Simulation summary

Crystal & Space group & System & Method & Remark & Result \\
\hline
antiperovskite Ba₃SnO & No. 221 & -1.5% biaxial strain in the (001) plane & r²SCAN & - & strain energy Es 4.008 meV/atom; average of the two in-plane principal stresses (tension taken as positive) -1.363 GPa \\
indium β-alumina (InAl₁₁O₁₇) & - & +2% biaxial strain in the (10-10) plane, other dimensions held & PBEsol & - & strain energy Es 9.534 meV/atom; average of the two in-plane principal stresses (tension taken as positive) 6.789 GPa \\
In3B2As5 & Imm2 & +1.5% biaxial strain in the (100) plane & r²SCAN & - & strain energy Es 5.334 meV/atom; average of the two in-plane principal stresses (tension taken as positive) 2.628 GPa \\
CaPd₄O₈ & No. 166 & -1.5% biaxial strain in the (0001) plane & LDA & - & strain energy Es 3.856 meV/atom; average of the two in-plane principal stresses (tension taken as positive) -3.310 GPa \\
VS₂H & No. 160 & +3% uniaxial strain along [1-100] & CHGNet 0.3.0+D3(BJ) (machine-learned potential) & doubtful: it relaxed to a cell whose proportions differ from the given one's by over 8% & strain energy Es 3.931 meV/atom; stress along the uniaxial loading direction (positive for tension) 3.604 GPa \\
Cu4ZnCdSn2S8 & C2 & +2% biaxial strain in the (001) plane, other dimensions held & PBEsol & - & strain energy Es 7.859 meV/atom; average of the two in-plane principal stresses (tension taken as positive) 3.172 GPa \\
L12 PtNi3 & Pm-3m & +2% biaxial strain in the (111) plane & MEAM (force field) & - & strain energy Es 10.64 meV/atom; average of the two in-plane principal stresses (tension taken as positive) 6.750 GPa \\
hexagonal boron nitride & - & -3.6% uniaxial strain along [1-100] & rev-vdW-DF2 & - & strain energy Es 31.79 meV/atom; stress along the uniaxial loading direction (positive for tension) -31.86 GPa \\
manganese monotelluride & No. 194 & +1% biaxial strain in the (0001) plane & MACE-MPA-0 (machine-learned potential) & - & strain energy Es 1.063 meV/atom; average of the two in-plane principal stresses (tension taken as positive) 0.709 GPa \\
ScTe₂ & No. 71 & +1.5% uniaxial strain along [010] & r²SCAN & doubtful & strain energy Es 1.891 meV/atom \\
CaAgTeF & No. 129 & -1% uniaxial strain along [001] & PET-MAD-S 1.6 (machine-learned potential) & - & strain energy Es 0.294 meV/atom; stress along the uniaxial loading direction (positive for tension) -0.450 GPa \\
Ca2SnO4 & Pbam & +3% biaxial strain in the (010) plane, other dimensions held & PBEsol & - & strain energy Es 19.72 meV/atom; average of the two in-plane principal stresses (tension taken as positive) 7.863 GPa \\
anatase (titanium(IV) oxide) & - & +0.75% shear strain between [001] and [110] & vdW-DF-cx & - & strain energy Es -0.101 meV/atom; shear component of the stress tensor 0.307 GPa \\
NbW₅Mo & No. 42 & +2% biaxial strain in the (010) plane & PET-OMat-S (machine-learned potential) & - & strain energy Es 17.00 meV/atom; average of the two in-plane principal stresses (tension taken as positive) 8.079 GPa \\
ordered Ta₀.₇₅Nb₀.₂₅N & No. 44 & +0.5% biaxial strain in the (010) plane & PET-OMat-S (machine-learned potential) & - & strain energy Es 1.360 meV/atom; average of the two in-plane principal stresses (tension taken as positive) 3.841 GPa \\
Sc5PSe4 & I4/m & -1.6% uniaxial strain along [100] & MACE-MPA-0 (machine-learned potential) & - & strain energy Es 2.101 meV/atom; stress along the uniaxial loading direction (positive for tension) -2.123 GPa \\
Hf3ZrO8 & Amm2 & +1% biaxial strain in the (001) plane & PBEsol & - & strain energy Es 3.979 meV/atom; average of the two in-plane principal stresses (tension taken as positive) 5.694 GPa \\
In₄Al₃P₅As₂ & No. 160 & +1% uniaxial strain along [11-20] & r²SCAN & - & strain energy Es 0.758 meV/atom; stress along the uniaxial loading direction (positive for tension) 1.005 GPa \\
K₅PdAgO₂ & No. 123 & +2% uniaxial strain along [001] & PBEsol & - & strain energy Es 1.919 meV/atom; stress along the uniaxial loading direction (positive for tension) 1.121 GPa \\
HfSSe & No. 186 & +0.75% uniaxial strain along [1-100] & rev-vdW-DF2 & - & strain energy Es 0.462 meV/atom; stress along the uniaxial loading direction (positive for tension) 0.908 GPa \\
Zr₂Hf₂PtSe₁₀ & No. 156 & -0.75% uniaxial strain along [11-20] & r²SCAN+rVV10 & - & strain energy Es 0.554 meV/atom; stress along the uniaxial loading direction (positive for tension) -0.912 GPa \\
TiPdNiAl & No. 187 & -1% biaxial strain in the (10-10) plane & PET-OMat-S (machine-learned potential) & - & strain energy Es 2.338 meV/atom; average of the two in-plane principal stresses (tension taken as positive) -2.523 GPa \\
BaSrLaTaO6 & Cm & +1.5% uniaxial strain along [001] & r²SCAN & - & strain energy Es 1.815 meV/atom; stress along the uniaxial loading direction (positive for tension) 2.596 GPa \\
Mg6GeO8 & Fm-3m & +0.8% biaxial strain in the (001) plane & r²SCAN & - & strain energy Es 1.017 meV/atom; average of the two in-plane principal stresses (tension taken as positive) 2.382 GPa \\
HfRhCoGa & F-43m & +2.4% shear strain between [110] and [001] & SevenNet-l3i5 (machine-learned potential) & - & strain energy Es 1.039 meV/atom; shear component of the stress tensor 0.936 GPa \\
Nb₄GaC₃ & No. 194 & -1.6% biaxial strain in the (0001) plane & PET-MAD-S 1.6 (machine-learned potential) & - & strain energy Es 7.103 meV/atom; average of the two in-plane principal stresses (tension taken as positive) -5.646 GPa \\
N-diniobium pentoxide & No. 12 & -2.4% biaxial strain in the (001) plane & r²SCAN+rVV10 & doubtful: the cell isn't fully relaxed & strain energy Es 19.36 meV/atom; average of the two in-plane principal stresses (tension taken as positive) -9.196 GPa \\
BaNiO₂ & No. 63 & +0.8% biaxial strain in the (100) plane & r²SCAN & - & strain energy Es 0.938 meV/atom; average of the two in-plane principal stresses (tension taken as positive) 1.498 GPa \\
potassium tetrachloroplumbate(II) & No. 12 & +0.8% biaxial strain in the (001) plane & PET-OMAD-S (machine-learned potential) & - & strain energy Es 0.306 meV/atom; average of the two in-plane principal stresses (tension taken as positive) 0.200 GPa \\
ordered Hf₀.₅Zr₀.₅Ni₄As₂ & No. 65 & +2% biaxial strain in the (100) plane, other dimensions held & MACE-MPA-0 (machine-learned potential) & - & strain energy Es 11.87 meV/atom; average of the two in-plane principal stresses (tension taken as positive) 6.647 GPa \\
SiC₂N₄ & No. 224 & +3% biaxial strain in the (001) plane & WC & - & strain energy Es -1.343 meV/atom; average of the two in-plane principal stresses (tension taken as positive) -0.366 GPa \\
ordered In₀.₂₅Ga₀.₇₅Sb₀.₇₅As₀.₂₅ & No. 160 & -1% uniaxial strain along [11-20] & PET-OMat-S (machine-learned potential) & - & strain energy Es 0.717 meV/atom; stress along the uniaxial loading direction (positive for tension) -0.749 GPa \\